{"formula": "P42/nmc-phase ZrO2 with 12.5% Gd and 6.25% Ge cation substitution, compensated by vacancies on 3.12% of the O sites", "case": "zero pressure, one Zr26Gd4Ge2O62 SQS", "xc": "r²SCAN", "remark": "not checked against measurements; the tetragonal cell is distorted, and is tetragonal only on average; 4f levels left out", "calculated E_gap (counting any defect levels) [eV]": 4.31}
{"formula": "rutile-type TiO2 with 1 Zr substituted for Ti per 8 formula units", "case": "(101)-oriented film, in-plane lattice constants fixed to those of IrO2, space group P-1", "xc": "DD-PBE0 on r2SCAN+rVV10 geometries", "remark": "not checked against measurements; for one orientation of the dopants", "calculated E_gap [eV]": 3.20}
{"formula": "Lu- and Nb-codoped o-Hf0.5Zr0.5O2 (Pca2₁), Lu at 12.5% and Nb at 12.5% of the cation sublattice", "case": "zero pressure, one Hf12Zr12Lu4Nb4O64 SQS", "xc": "HSE", "remark": "not checked against measurements", "calculated E_gap (counting any defect levels) [eV]": 4.67}
{"formula": "Te-alloyed polar Pca2₁ HfO2 with Te on 6.25% of cation sites", "case": "zero stress, single Hf30Te2O64 SQS, homogeneous polarization switching via the tetragonal phase", "xc": "HSE06 on r2SCAN+rVV10 geometries", "remark": "the tetragonal structure is distorted", "calculated E_gap (at the transition state) [eV]": 4.75}
{"formula": "Gd-doped layered hexagonal GaN (16.7% of cation sites, layers held flat)", "case": "epitaxially strained to the (0001) plane of the wurtzite phase at -3% biaxial strain, single Ga40Gd8N48 SQS", "xc": "r2SCAN+rVV10", "remark": "the same calculation in HSE06 missed its lab check; 4f levels left out", "calculated E_gap (counting any defect levels) [eV]": 1.50}
{"formula": "layered Al-doped Pca2₁ ZrO2, Al on 6.25% of cation sites filling adjacent cation planes ⊥ b in turn, with compensating vacancies on 1.56% of O sites", "case": "unstrained Zr30Al2O63 supercell", "xc": "HSE", "remark": "not checked against measurements", "calculated E_gap (counting any defect levels) [eV]": 5.35}
{"formula": "5-layer stack of WSe2 in AbA BcB AbA BaB CbC stacking", "case": "stacking sequence read from the bottom up, capital letters denote anions", "xc": "HSE06 on r2SCAN+rVV10 geometries", "remark": "not checked against measurements", "calculated E_gap [eV]": 1.63}
{"formula": "antipolar orthorhombic (Pbca) ZrO2 with Pb on 3.12% of the cation sites and compensating vacancies on 1.56% of the O sites", "case": "stress-free, one quasi-random Zr31PbO63 cell", "xc": "HSE06 on r2SCAN+rVV10 geometries", "remark": "not checked against measurements", "calculated E_gap (counting any defect levels) [eV]": 4.16}
{"formula": "m-ZrO2 (space group P21/c) with uncompensated oxygen vacancies at 1.56% of oxygen sites", "case": "lattice-matched to the (001) plane of the polar phase at -2% biaxial strain, in its own lowest-energy orientation, Zr32O63 supercell", "xc": "HSE06 on r2SCAN+rVV10 geometries", "remark": "not checked against measurements", "calculated E_gap (counting any defect levels) [eV]": 2.21}
{"formula": "tetragonal (P42/nmc) Hf0.5Zr0.5O2:Fe with Fe at a cation-site fraction of 6.25% and compensating V_O at an O-site fraction of 1.56%", "case": "zero pressure, one Hf15Zr15Fe2O63 SQS", "xc": "HSE", "remark": "not checked against measurements; the tetragonal cell is distorted, and is tetragonal only on average", "calculated E_gap (counting any defect levels) [eV]": 4.09}
{"formula": "strontium-doped tetragonal ZrO2 (P42/nmc) with a dopant cation fraction of 6.25%, compensating oxygen vacancies at a site fraction of 3.12% and the dopants filling neighboring cation planes one by one along the polar phase's c direction", "case": "unstrained Zr30Sr2O62 supercell", "xc": "HSE06 on r2SCAN+rVV10 geometries", "remark": "not checked against measurements; the tetragonal cell is distorted, and is tetragonal only on average", "calculated E_gap (counting any defect levels) [eV]": 5.30}
{"formula": "AbA-BcB-CaC-stacked WSe2/MoSe2/WSe2 heterotrilayer (bottom layer first)", "case": "bottom-up stacking notation, uppercase anions, strained into a commensurate 1×1 cell", "xc": "HSE06 on r2SCAN+rVV10 geometries", "remark": "not checked against measurements", "calculated E_gap [eV]": 1.60}
{"formula": "Mg-doped m-Hf0.5Zr0.5O2 (P21/c), 6.25 cat% Mg, with 3.12% compensating O vacancies", "case": "coherent with the (111) plane of the polar phase at 0% biaxial strain, in its own most stable orientation, one SQS supercell (Hf15Zr15Mg2O62)", "xc": "HSE06 on r2SCAN+rVV10 geometries", "remark": "not checked against measurements; the monoclinic phase is strongly distorted", "calculated E_gap (counting any defect levels) [eV]": 5.51}
{"formula": "Lu-doped wurtzite Al0.67Sc0.33N with Lu on 4.17% of cation sites", "case": "zero pressure, one Al30Sc16Lu2N48 SQS", "xc": "HSE", "remark": "this method missed its lab check", "calculated E_gap (counting any defect levels) [eV]": 4.56}
{"formula": "wurtzite Al0.75Sc0.25N:O with 12.5% anion-site substitution and 4.17% of cation sites vacant for charge compensation", "case": "fully relaxed, one Al34Sc12N42O6 SQS, lowest unconstrained polarization switching pathway found for 48 f.u.", "xc": "HSE06 on r2SCAN+rVV10 geometries", "calculated E_gap (at the transition state) [eV]": 4.00}
{"formula": "Li/Nb co-substituted wurtzite GaN with cation-site fractions of 12.5% Li and 12.5% Nb", "case": "fully relaxed, one Ga36Li6Nb6N48 SQS, lowest unconstrained polarization switching pathway found for 48 f.u.", "xc": "HSE06 on r2SCAN+rVV10 geometries", "remark": "the saddle is unconfirmed", "calculated E_gap (at the transition state) [eV]": 1.06}
{"formula": "stack of MoS2, WS2 and WS2 (bottom to top) in AbA BcB CbC stacking", "case": "bottom-up stacking notation, uppercase anions, strained into a commensurate 1×1 cell", "xc": "rev-vdW-DF2", "remark": "not checked against measurements", "calculated E_gap [eV]": 1.01}
{"formula": "Sc-doped wurtzite GaN with Sc on 16.7% of cation sites", "case": "(0001) film, in-plane biaxial strain -1%, a single quasi-random Ga40Sc8N48 configuration", "xc": "HSE06 on r2SCAN+rVV10 geometries", "remark": "this method missed its lab check", "calculated E_gap (counting any defect levels) [eV]": 3.70}
{"formula": "Gd:Hf0.5Zr0.5O2 in the antipolar Pbca phase, 6.25 cation% Gd, with compensating V_O on 1.56% of O sites", "case": "coherent with the (111) plane of the polar phase at -1% biaxial strain, in its own most stable orientation, one SQS supercell (Hf15Zr15Gd2O63)", "xc": "HSE06 on r2SCAN+rVV10 geometries", "remark": "not checked against measurements; 4f levels left out", "calculated E_gap (counting any defect levels) [eV]": 4.97}
{"formula": "Mg-substituted perovskite CaTiO3 (1 Mg on Ca sites per 8 formula units)", "case": "stress-free, space group Pm", "xc": "GGA-PBEsol", "remark": "not checked against measurements", "calculated E_gap [eV]": 2.43}
{"formula": "rutile-based superlattice of TiO2 and ZrO2 layered parallel to the (001) plane", "case": "2 and 1 cation planes in turn, stress-free, space group Cmcm", "xc": "DFT-LDA", "remark": "not checked against measurements; the rutile cell can't hold a distortion that may lower it", "calculated E_gap [eV]": 2.16}
{"formula": "rutile-type TiO2 with 1 Zr substituted for Ti per 8 formula units", "case": "coherently strained (001) film, biaxial ε∥ = -2%, C2/m symmetry", "xc": "HSE06 on r2SCAN+rVV10 geometries", "remark": "not checked against measurements", "calculated E_gap [eV]": 3.56}
{"formula": "Pca2₁ Hf0.5Zr0.5O2 with 6.25% La on cation sites, compensated by vacancies on 1.56% of O sites", "case": "(001) film, in-plane biaxial strain -3%, a single quasi-random Hf15Zr15La2O63 configuration", "xc": "r²SCAN", "remark": "not checked against measurements", "calculated E_gap (counting any defect levels) [eV]": 4.22}
{"formula": "wurtzite GaN with Ge on 6.25% of the cation sites and compensating vacancies on 2.08% of the cation sites", "case": "stress-free, one quasi-random Ga44Ge3N48 cell", "xc": "HSE", "remark": "this method missed its lab check", "calculated E_gap (counting any defect levels) [eV]": 2.08}